DFT results

At the HSE06 hybrid DFT level, Mg2Fe3Al [R-3m] shows a theoretical band gap of 0.00 eV.

At the LDA+U level, SnTiPb2O6 [Pmm2] shows a volume of 12.8 Å³ per atom.